Calculated properties

HSE06 predicts that interstitial H near the SiO2/Si0.75Ge0.25(001) interface, with the Si0.75Ge0.25 strained to Si (depth of 1.0 Å in amorphous SiO2 from interface 2, 1 O neighbor(s) in charge state +1, 1 Si neighbor(s) in charge state -1) (remark: one site in one model) has a spin-only total magnetic moment of the supercell, charge state -1 of 0.00 Bohr magnetons, a closest-neighbor bond length of the H atom, to Si, charge state -1 of 1.552 Å and a Q(H) from IAO analysis, charge state -1 of -0.21 e. HSE06 predicts that an O vacancy with added H near the interface of HfO2/SiO2 on Si(001) (a-SiO2, 0.1 Å from interface 1 = upper Si(001) surface in contact with SiO2) (remark: one site in one model) has a spin-only total magnetic moment of the supercell, charge state +1 of 0.00 Bohr magnetons, a closest-neighbor bond length of the H atom, to Si, charge state +1 of 1.657 Å and a Q(H) from IAO analysis, charge state +1 of -0.18 e. HSE06 predicts that oxygen vacancy with incorporated chlorine near the interface between amorphous HfO2 and the amorphous SiO2 beneath it (distance from interface 1 into the amorphous HfO2: 2.7 Å) (remark: one site in one model) has a spin-only total magnetic moment of the supercell, charge state -2 of 1 Bohr magnetons, a closest-neighbor bond length of the Cl atom, to Hf, charge state -2 of 2.557 Å, a Q(Cl) from IAO analysis, charge state -2 of -0.23 e and a max. Hirshfeld spin per atom (Hf, q = -2) of 0.36 Bohr magnetons. HSE06 gives Ge on Ga's site with added H near the interface of Al2O3 on GaN(0001) (interface 1 (Al2O3 on Ga-polar GaN(0001)), 3.5 Å into the GaN) (remark: one site in one model; the passivant doesn't stay bonded at the defect; its depth differs with its charge) a spin-only total magnetic moment of the supercell, charge state +2 of 0.00 Bohr magnetons. HSE06 predicts that near-interfacial C_i defect in an a-HfO2/a-InGaZn4O7 stack (4.5 Å into the amorphous InGaZn4O7 from interface 2, bonded to 3 O at charge +4, bonded to 1 Ga + 2 O at charge +2) (remark: one site in one model) has a spin-only total magnetic moment of the supercell, charge state +4 of 0.00 Bohr magnetons, a closest-neighbor bond length of the C atom, to O, charge state +4 of 1.246 Å and a Q(C) from IAO analysis, charge state +4 of 0.72 e. HSE06 predicts that C_Si near the interface of SiO2 on polar 4H-SiC faces, structure model 3 (site bonded to 3 C + 1 O, 0.8 Å into 4H-SiC from interface 1 on its Si face (0001) against SiO2) (remark: one site in one model; its rebonding leaves an atom further out short of a bond) has a spin-only total magnetic moment of the supercell, charge state +2 of 0.00 Bohr magnetons, a closest-neighbor bond length of the C atom, to O, charge state +2 of 1.331 Å and a Q(C) from IAO analysis, charge state +2 of 0.41 e.